DFT results

| Crystal | Symmetry | Case | Method | Calculated band gap [eV] | experiment |
|---|---|---|---|---|---|
| trirutile-type nickel tantalate | - | geometry: r2SCAN+U | r2SCANh | 4.1 | - |
| lithium trihydrogen selenite (Li(H₂SeO₃)(HSeO₃)) | Pc | - | r2SCAN+D4 | 4.8 | optical gap 4.9 eV (single crystal, 293 K, optical absorption edge) |